DFT results

HgMg3STe3 (space group R3m) | DFT-HSE06 | theoretical E_gap 1.30 eV